otherwise H-covered Si(001)-2×1, band of the symmetric N-H stretch of NH2 bonded to Ge (one mode per cell) at the reacting site after the step NH3(g) → NH2* + H* (at the two atoms of one dimer (bare Ge and bare Ge)), 2.4 nm² cell
functional: r²SCAN+rVV10
remark: not checked against measurements; the product may have lower forms
per-cell infrared absorption intensity for light polarized normal to the surface: 2.2 km/mol